Calculated properties

SiAsS [P-1], atomically thin sheet, layer number N = 1 | r²SCAN+D3(BJ) | E_vac − E_CBM 3.70 eV
ordered Ga0.2Al0.8N(100) surface [I-4], 10.4 Å thick film | TASK | E_vac − E_CBM 3.92 eV
copper(II) tetracyanidoborate [C2/m], atomically thin sheet, layer number N = 1 | SOGGA | E_vac − E_CBM 7.85 eV
strontium dioxide(110) surface [Immm], 9.1 Å thick film | DFT-PBEsol | E_vac − E_CBM 1.58 eV